When Y on In's site in YSc2In3Se6 (C2/m) (site 4h at 0 0.16 0.5, in the growth that favours it most) is calculated with r2SCAN+rVV10 with HSE06 band edges (remark: further charges may be stable), the formation energy with Fermi level at valence band top (charge +2) is 1.41 eV, the formation energy with Fermi level at valence band top (charge +1) is 2.08 eV and the formation energy with Fermi level at valence band top (charge 0) is 2.79 eV.

We ran r2SCAN+rVV10 with HSE06 band edges on a vacant S site in CdAg2SiSe3S (Cm) (under the most favorable growth conditions for the defect) and found that its formation energy with Fermi level at valence band top (charge +2) is 1.27 eV, its formation energy with Fermi level at valence band top (charge +1) is 1.89 eV, its formation energy with Fermi level at valence band top (charge 0) is 1.32 eV, its formation energy with Fermi level at valence band top (charge -1) is 2.58 eV and its formation energy with Fermi level at valence band top (charge -2) is 4.16 eV.

When a S-on-Sb antisite in InSbS3 (Pnma) (under the most favorable growth conditions for the defect) is calculated with r2SCAN+rVV10 with HSE06 band edges, the formation energy with Fermi level at valence band top (charge +1) is 0.39 eV, the formation energy with Fermi level at valence band top (charge 0) is 1.30 eV and the formation energy with Fermi level at valence band top (charge -1) is 2.23 eV.

When Pb replacing Bi in CuBiO2 (P2_1/m) (under the most favorable growth conditions for the defect) is calculated with r2SCAN+rVV10 with HSE06 band edges, the formation energy with Fermi level at valence band top (charge 0) is 1.28 eV and the formation energy with Fermi level at valence band top (charge -1) is 1.32 eV.